Computed values

Formula, Case, Functional, Remark, Harmonic wavenumber [cm-1]
Si(001)(2×1)-H, "loss peak (mostly the Ge-H stretch of GeH2 bonded to two Si; the higher in wavenumber of 2 such) in the infrared difference spectrum (after less before, reacting groups only, field normal to the surface, 20 cm-1 line width) of the step H* + H* → H2(g) (with both atoms from the first of two neighbouring top atoms that aren't dimerised (SiH-H and GeH-H); each site atom also has an outer H), 2.4 nm² cell", r²SCAN+rVV10, the product may have lower forms, 2122